{"compound": "Zn2HgCd3Te6", "space_group": "P3m1", "system": "at 4.5 GPa", "method": "DFT-PBE", "ΔV/V_0 [%]": -9.207}
{"compound": "MoSTe", "space_group": "R3m", "system": "at 2 GPa", "method": "PBE+D3(BJ)", "ΔV/V_0 [%]": -3.203}
{"compound": "TaVS5", "space_group": "I4mm", "system": "at 4 GPa", "method": "DFT-PBEsol", "ΔV/V_0 [%]": -7.350}
{"compound": "CaAl2HfO6", "space_group": "R32", "system": "at 9 GPa", "method": "DFT-PBEsol", "ΔV/V_0 [%]": -4.128}
{"compound": "ordered Zr0.75Ti0.25O2", "space_group": "P-4m2", "system": "at 7.5 GPa", "method": "DFT-PBEsol", "ΔV/V_0 [%]": -3.627}
{"compound": "1T-PtSe2", "space_group": "P-3m1", "system": "at 2 GPa", "method": "PBE+D3(BJ)", "ΔV/V_0 [%]": -2.840}
{"compound": "Sc2TaNbSe6", "space_group": "R3", "system": "at 2 GPa", "method": "DFT-PBE", "ΔV/V_0 [%]": -3.182}
{"compound": "ScInO3", "space_group": "R32", "system": "at 8 GPa", "method": "DFT-PBEsol", "ΔV/V_0 [%]": -4.087}
{"compound": "TaTi2KO6", "space_group": "P4mm", "system": "at 10 GPa", "method": "DFT-PBE", "remark": "not the ground state", "ΔV/V_0 [%]": -16.63}
{"compound": "HgMnSSe", "space_group": "P3m1", "system": "at 2 GPa", "method": "DFT-PBEsol", "ΔV/V_0 [%]": -3.197}
{"compound": "hexagonal tungsten trioxide", "space_group": "P6/mmm", "system": "at 5 GPa", "method": "DFT-PBE", "ΔV/V_0 [%]": -2.693}
{"compound": "AlGaIn2O6", "space_group": "P-6m2", "system": "at 2 GPa", "method": "DFT (LDA)", "ΔV/V_0 [%]": -0.941}
{"compound": "In2MgGeO6", "space_group": "P-6m2", "system": "at 4 GPa", "method": "DFT (LDA)", "ΔV/V_0 [%]": -2.203}
{"compound": "Al2AgTi", "space_group": "P4/mmm", "system": "at 6 GPa", "method": "DFT-PBE", "ΔV/V_0 [%]": -4.834}
{"compound": "Ga4Al2N3P3", "space_group": "P3m1", "system": "at 6 GPa", "method": "DFT-PBEsol", "ΔV/V_0 [%]": -4.643}
{"compound": "Zn2MgO3", "space_group": "P6_3mc", "system": "at 3 GPa", "method": "DFT (r2SCAN)", "ΔV/V_0 [%]": -2.004}